| formula | symmetry | case | method | result |
|---|---|---|---|---|
| Sr₂OI₂ | Ibam, no. 72 | tellurium atom occupying an iodine lattice site, sublattice concentration 1/12 | CAM-B3LYP | calculated gap between the highest occupied and lowest unoccupied levels 4.234 eV; M_tot per cell 1 μ_B; max. atomic spin moment m_s 0.647 μ_B |
| ordered W₀.₅Mo₀.₅Ge | - | thin film exposing the (11-20) face, thickness of about 10 Å, with substitution of the outermost Ge by Si | PBEsol | work function Φ 4.28 eV |
| Cd₃HgZnS₅ | P1, no. 1 | neutral zinc-on-cadmium antisite defect (site 1 of 3), 30 atoms per supercell | HSE06 | calculated largest energy gap near the Fermi level 1.785 eV; calculated gap between the highest occupied and lowest unoccupied levels 1.785 eV |
| zinc blende BAs | - | copper atom occupying a boron lattice site, sublattice concentration 1/27 | r2SCAN | a 4.808 Å; mean distance between the dopant and its 4 nearest neighbours 2.227 Å; ΔV/V (per-atom volumes) 1.491 % |